Relaxed structures from a DFT study of the reaction Co(tmeda)* → Co(CH3N(CH2)CH2CH2N(CH3)CH3)* + H* on Al/Co-terminated CoAl(110) precovered with 5.5 AlCl per nm²

They can include metastable forms and reference structures, such as a clean host or a free molecule. Learned potentials proposed many of the starting structures, and made any amorphous part.

A slab (Al37Cl5Co32), relaxed in rev-vdW-DF2 with the first 32 atoms held:
74
Lattice="9.8332 0 0 -3.2777 9.2708 0 0 0 25" pbc="T T F"
Al 0 0 6
Co 2.458 0 6
Al 4.917 0 6
Co 7.375 0 6
Co -0.819 2.318 6
Al 1.639 2.318 6
Co 4.097 2.318 6
Al 6.555 2.318 6
Al -1.639 4.635 6
Co 0.819 4.635 6
Al 3.278 4.635 6
Co 5.736 4.635 6
Co -2.458 6.953 6
Al 0 6.953 6
Co 2.458 6.953 6
Al 4.917 6.953 6
Co 0.819 1.159 8.007
Al 3.278 1.159 8.007
Co 5.736 1.159 8.007
Al 8.194 1.159 8.007
Al 0 3.477 8.007
Co 2.458 3.477 8.007
Al 4.917 3.477 8.007
Co 7.375 3.477 8.007
Co -0.819 5.794 8.007
Al 1.639 5.794 8.007
Co 4.097 5.794 8.007
Al 6.555 5.794 8.007
Al -1.639 8.112 8.007
Co 0.819 8.112 8.007
Al 3.278 8.112 8.007
Co 5.736 8.112 8.007
Co 2.462 0.002 9.985
Al 4.904 0.01 10.033
Co -0.82 2.339 9.989
Al 1.657 2.318 10.012
Co 4.112 2.312 10.025
Al 6.546 2.328 10.02
Al -1.623 4.635 10.039
Co 0.805 4.643 10.03
Al 3.271 4.625 10.017
Co 5.75 4.627 10.018
Al 0.008 6.941 10.015
Co 7.375 6.941 10.003
Co 2.456 6.957 10.007
Al 4.909 6.96 10.012
Al -3.276 9.265 9.995
Co 4.084 9.261 9.994
Al 8.23 1.136 11.897
Co 0.821 1.127 11.96
Co 5.75 1.212 12.038
Co 2.47 3.445 11.952
Co 4.109 5.826 11.961
Al 6.555 5.799 11.997
Al -1.644 8.117 11.961
Co 0.778 8.076 11.976
Al 0.067 3.409 12.105
Al 4.875 3.53 12.137
Co 7.402 3.472 12.1
Co -0.793 5.799 12.142
Al 1.707 5.771 12.124
Co 5.72 8.104 12.087
Al 3.193 8.163 12.09
Al 3.266 1.122 12.194
Al 0.066 0.118 13.925
Al 6.765 2.068 13.909
Al 4.797 6.811 13.897
Al -1.642 4.674 13.961
Al 0.034 7.249 14.011
Cl 8.314 1.097 15.42
Cl -1.729 8.504 15.389
Cl 1.092 6.635 15.756
Cl 7.765 4.511 16.036
Cl 4.806 6.724 16
